Computed values

compound & space group & theory & result \\
\hline
AlSe & R3m & HSE06 & E$_{f}$ -0.85 eV/atom \\
Fe2O(BO3) & P21/c & r2SCAN+U+rVV10 & bulk modulus 161 GPa \\